Simulation summary

Q: What does optB88-vdW//rev-vdW-DF2 give for atomic I adsorbed on Ni/Si-terminated NiSi(111) precovered with 1.9 acac per nm² (1.54 nm² cell, acac: acetylacetonate) (remark: the same calculation in rev-vdW-DF2 missed its lab check on clean surfaces; the clean surface's cell may differ in width)?
A: The change in adsorption energy from the clean surface (positive if weaker) is 0.00 eV.

Q: What does rev-vdW-DF2 with HSE06 band edges give for a P dopant on an As site (PAs) in ordered AlSb0.5As0.5 (space group P-4m2) (ordered compound, μi set to the pure elements) (remark: not checked against measurements)?
A: The formation energy with Fermi level in mid gap is -0.17 eV and the most stable charge with Fermi level in mid gap is 0.00 e.

Task: estimate the LC-ωPBE-D3(BJ)/SMD//B3LYP-D4 result for the aqueous reaction HF + Al(OH)2(NHAlF2(H2O))(H2O) → Al(OH)2(NH2)(H2O) + AlF3(H2O) (undissociated molecules at 1 mol/L in pure water, no explicit solvent) (remark: checked against only a few measurements; the continuum hydrates HF too weakly).
Answer: Gibbs energy of reaction at 25 °C -78.2 kJ/mol

Q: What does r²SCAN give for Al on the Si site at the (114)[1-10] symmetric tilt grain boundary in C11b WSi2 (solute on the most highly compressed Si site, 0.82 nm² of boundary per solute atom) (remark: not checked against measurements)?
A: The segregation energy from a substitutional site in bulk WSi2 (negative if bound) is 0.20 eV.

Q: What does r2SCAN+rVV10 give for the band of the Si-H stretch of SiH bonded to three Si (the lower in wavenumber of 2 such; 3 modes per cell) at the reacting site after the step Si-H* + Hf(MeCp)2Me(OMe) → Si-Hf(MeCp)2(OMe)* + CH4 on (2×1)-reconstructed Si(100) surface with each dimer atom capped by a single H (computational cell 1.2 nm² in area) (remark: the product may have lower forms)?
A: The harmonic wavenumber of the band's lowest mode is 2134 cm-1 and the harmonic wavenumber of the band's highest mode is 2143 cm-1.

Q: What does PBE0-D3(BJ)/SMD//B3LYP-D4 with 12 explicit outer waters give for [Ce(H2O)8]³⁺(aq) + C3H5O3⁻(aq) ⇌ [Ce(C3H5O3)(H2O)7]²⁺(aq) + H2O (ligand, in any protonation state: L-lactate) (remark: the same calculation in ωB97M-V/SMD missed its lab check; the method's mean absolute error on like measurements is 3.3 log units)?
A: The log10 of the binding constant at 25 °C is 2.2.

Q: What does PW6B95-D3(BJ)//ωB97X-D3(BJ) give for the bimolecular gas-phase exchange NiHCl + BH3 → NiH2 + BH2Cl (remark: not checked against measurements; a ground state's spin is unsure)?
A: The reaction enthalpy at 298 K is 49.1 kJ/mol.

Task: estimate the r²SCAN result for the O atom (of those within 4 Å) whose 1s level changes most at an O vacancy (charge 0) in amorphous gallium zinc oxide with an atomic Ga:Zn ratio of 1:5 (remark: such values missed their lab check; a learned potential made the glass; some sites include a lasting rearrangement of the glass).
Answer: size of the quadrupole coupling C_Q of ¹⁷O (mean over the 3 sites where it's bonded to 3 Zn) 4.09 MHz and size of the quadrupole coupling C_Q of ¹⁷O (mean over the 9 sites where it's bonded to 4 Zn) 2.77 MHz